[optB88-vdW] Si3C2Ge in I-4m2: electronic DOS in a window of about ±0.4 eV centered on the Fermi energy = 0.194 states/eV per atom
[DFT-PBEsol] Al3Hf in C2/m, neutral V_Al (site 2 of 3), supercell of 32 atoms: electronic DOS in a window of about ±0.4 eV centered on the Fermi energy = 0.312 states/eV per atom
[DFT-PBEsol] Ni4Pd2PtFe in P4mm, Ir_Pt, substitution level 1/4: electronic DOS in a window of about ±0.4 eV centered on the Fermi energy = 1.225 states/eV per atom, spin polarisation in the vicinity of the Fermi level = -37.72 %, net μ_spin per cell = 25.51 μB, highest spin moment of any atom = 2.945 μB
[DFT-PBE] Al4ZnNi in I422: electronic DOS in a window of about ±0.4 eV centered on the Fermi energy = 0.372 states/eV per atom
[DFT-PBEsol] Hf3Ge2 in P4/mbm, Sn_Ge, substitution level 1/12: electronic DOS in a window of about ±0.4 eV centered on the Fermi energy = 0.631 states/eV per atom
[DFT (LDA)] ordered GeSTe0.25Se0.75, 2D sheet: electronic DOS in a window of about ±0.4 eV centered on the Fermi energy = 0.330 states/eV per atom
[DFT-PBEsol] LiTiO2 in P4/mmm, H substituting for O (next to 4 Li and 2 Ti), 1 in 16: electronic DOS in a window of about ±0.4 eV centered on the Fermi energy = 0.332 states/eV per atom
[DFT-r2SCAN] CuMg6Sb in Amm2, Cd_Mg (next to 2 Cu and 10 Mg), 16.7% Cd substitution: electronic DOS in a window of about ±0.4 eV centered on the Fermi energy = 0.286 states/eV per atom
[DFT (LDA)] VZn3 in Pm-3m: electronic DOS in a window of about ±0.4 eV centered on the Fermi energy = 0.479 states/eV per atom
[DFT-PBE] Ti5TaC4Si2 in P3m1: electronic DOS in a window of about ±0.4 eV centered on the Fermi energy = 0.309 states/eV per atom
[DFT (LDA)] SnAl3Ni4 in Im-3m: electronic DOS in a window of about ±0.4 eV centered on the Fermi energy = 0.384 states/eV per atom
[DFT-PBEsol] Bi2Fe2Rb in I4/mmm: electronic DOS in a window of about ±0.4 eV centered on the Fermi energy = 0.525 states/eV per atom, spin polarisation in the vicinity of the Fermi level = 0.85 %, highest spin moment of any atom = 2.252 μB
[DFT-PBEsol] Al9Ta2Ti in C2/m: electronic DOS in a window of about ±0.4 eV centered on the Fermi energy = 0.267 states/eV per atom
[WC] Ge2SiC in P-4m2, neutral Si_C, supercell of 32 atoms: electronic DOS in a window of about ±0.4 eV centered on the Fermi energy = 0.062 states/eV per atom
[rSCAN] Cd2Na5As3 in I4/mmm: electronic DOS in a window of about ±0.4 eV centered on the Fermi energy = 0.048 states/eV per atom
[DFT-PBE] LaRuSi in P4/nmm, Fe substituting for Ru, 1 in 8: electronic DOS in a window of about ±0.4 eV centered on the Fermi energy = 0.676 states/eV per atom
[DFT-PBE] Nb3Zr2HfN6 in Pm, neutral Hf_Nb (site 1 of 3), supercell of 24 atoms: electronic DOS in a window of about ±0.4 eV centered on the Fermi energy = 0.317 states/eV per atom
[DFT-PBEsol] beta1-ZnNi in P4/mmm: electronic DOS in a window of about ±0.4 eV centered on the Fermi energy = 0.360 states/eV per atom
[DFT (LDA)] SnTiS3Te in P3m1: electronic DOS in a window of about ±0.4 eV centered on the Fermi energy = 0.227 states/eV per atom
[DFT-r2SCAN] TiSe2, Sc_Ti in a sheet, 25% Sc substitution: electronic DOS in a window of about ±0.4 eV centered on the Fermi energy = 0.308 states/eV per atom
[DFT-PBEsol] GeC3Si12 in I-4m2: electronic DOS in a window of about ±0.4 eV centered on the Fermi energy = 0.138 states/eV per atom, mixing energy relative to GeSi3 and CSi3 in the P-4m2 structure = 70.40 meV atom⁻¹
[DFT-PBEsol] In3PSb2 in P3m1, Hg_In (next to 4 Sb), substitution level 1/12: electronic DOS in a window of about ±0.4 eV centered on the Fermi energy = 0.142 states/eV per atom
[rSCAN] Pt3PdGe2Si2 in Pm: electronic DOS in a window of about ±0.4 eV centered on the Fermi energy = 0.242 states/eV per atom
[DFT-PBE] RuTiSr2O6 in P4/mmm: electronic DOS in a window of about ±0.4 eV centered on the Fermi energy = 0.354 states/eV per atom, spin polarisation in the vicinity of the Fermi level = -3.06 %, highest spin moment of any atom = 0.122 μB